N3 Ta1 Ti2 (P31m, #157) was studied in PET-OMAD-S (machine-learned potential), where its stiffness matrix element C44 equals 50.05 GPa, its Hill-averaged Poisson ratio equals 0.368, its aggregate compressional wave velocity V$_P$ equals 6.418 km/s, its polycrystalline transverse sound velocity equals 2.931 km/s and its θ$_D$ from elastic constants equals 427.4 K.
Within PET-OMAD-S (machine-learned potential), In1 Ir5 (P$\bar{6}$2m, #189) is found to have a stiffness matrix element C44 of 89.42 GPa, a Hill-averaged Poisson ratio of 0.317, an aggregate compressional wave velocity V$_P$ of 4.639 km/s, a polycrystalline transverse sound velocity of 2.401 km/s and a θ$_D$ from elastic constants of 325.1 K.